compound  symmetry  functional  result
Y3Mg3IrCu2  P-62m  r2SCAN meta-GGA  elastic constant (C11) 97.2 GPa; elastic constant (C12) 56.1 GPa; elastic constant (C13) 57.0 GPa; elastic constant (C33) 93.8 GPa; elastic constant (C44) 30.3 GPa
Sr3Pd2Ag7  R-3m  r2SCAN meta-GGA  permittivity at 633 nm (ε1) -7.9; permittivity at 633 nm (ε2) 7.0